Simulation summary

Compound	Symmetry	Case	Functional	Remark	log10 of the equilibrium concentration of dissolved O in atoms per host atom at 100 °C	log10 of the equilibrium concentration of dissolved O in atoms per host atom at 400 °C	log10 of the equilibrium concentration of dissolved O in atoms per host atom at 800 °C
Au	Fm-3m	O trapped at a vacancy, vacancies in equilibrium, under 1 bar of O2, if no compound forms	DFT (r2SCAN)	not checked against measurements	-20.0	-12.6	-9.0
Ti₂N	P4₂/mnm	point defect Oᵢ, p(H₂O) = p(H₂) = 1 bar, assuming no compound formation	RPBE on rescaled r²SCAN geometries	not checked against measurements; beyond the dilute limit, so only a formal value	15.1	7.4	4.0